Simulation summary

According to r2SCAN, Ca3MgH2 [Cmcm] has a resistivity ρ at 300 K of 29.1 micro-ohm cm.